DFT results

A neutral S vacancy in scandium indium sulfide ScInS3 (Cmc21) (sulfur-rich environment) was studied in HSE06+D3, where its formation energy E_f equals 2.10 eV.

A neutral Ag vacancy in SnHgAg2Te2S2 (C2) (silver-rich environment) was studied in r2SCAN+rVV10, where its formation energy E_f equals 0.53 eV.